Computed values

Task: estimate the DFT (r2SCAN) result for Mo5Cr (Cmmm, no. 65).
Answer: optical dielectric constant (real part, 633 nm) 2.2 and optical dielectric constant (imaginary part, 633 nm) 31

Q: What does DFT (r2SCAN) give for CaNi3Ge2 (P63/mmc) (remark: metallic, and in good metals electrons carry most of the heat)?
A: The B/G is 2.50, the longitudinal sound velocity v_L is 4.99 km/s, the transverse speed of sound is 2.55 km/s, the average speed of sound is 2.86 km/s, the T_Debye is 341 K and the minimum lattice thermal conductivity κ_min is 0.90 W/(m·K).

Q: What does DFT (r2SCAN) give for Ag2SiS3 (C2/c, no. 15)?
A: The bulk modulus B is 37.6 GPa.

Task: estimate the r²SCAN+U result for BaBi3Fe3TiO12 (R3).
Answer: m_e* 13.00 m₀

Task: estimate the DFT (r2SCAN) result for La2TiIr4Si3 (P-4m2, no. 115).
Answer: V_zz at the La nucleus -6.51 ×10²¹ V/m², asymmetry parameter η of the La EFG tensor 0.93, size of the La NMR quadrupolar coupling C_Q 32.4 MHz, highest ν_NQR(La) 6.31 MHz, V_zz at the Ti nucleus 2.58 ×10²¹ V/m² and asymmetry parameter η of the Ti EFG tensor 0.00

Task: estimate the DFT (r2SCAN) result for ScCoIn5 (P4/mmm, no. 123).
Answer: minimum cobalt–indium bond distance d_min 2.67 Å, minimum In–In interatomic distance 2.89 Å and minimum scandium–indium bond distance d_min 3.14 Å

Q: What does DFT (r2SCAN) give for InNbSeS (P3m1, no. 156)?
A: The resistivity–mean free path product along the worst axis is 36.7 ×10⁻¹⁶ Ω m².

Q: What does DFT (r2SCAN) give for HfAuZn (P-6m2, no. 187)?
A: The ħω_p (intraband, unscreened) is 5.62 eV, the lowest principal unscreened plasma frequency is 4.23 eV, the lowest volume plasmon energy E_p is 13.72 eV, the plasmonic FOM (−Re ε/Im ε) at 633 nm is 0.15, the solar absorptance of an opaque sample is 41 % and the VLT (10 nm film) is 28 %.